[LDA on PBEsol geometries] vanadium disilicide (VSi2) (P6222, hexagonal), atomic site-swapping disorder, long-range order parameter S = 0.50, with 1 fully ordered and 0 fully disordered (remark: the lattice partly rebuilt itself on relaxing; a cell changed shape, which a film might not allow): DOS at EF = 0.54 states/(eV atom), per-atom energy increase over the pristine crystal = 0.356 eV per atom